Computed values

bare TiN(100) surface, reaction MoO2Cl2 → MoO2Cl* + Cl* at a full inhibitor layer of aniline (bound by aniline → C6H6N* + ½ H2; 4.5 per nm²), less one molecule per cell,, slab cell with a surface area of 1.78 nm² by r2SCAN+rVV10 => transition-state Bader charge of the reacting Ti atom 1.82 e, transition-state Bader charge of the reacting Mo atom 1.98 e, transition-state Bader charge of the reacting Cl atom -0.65 e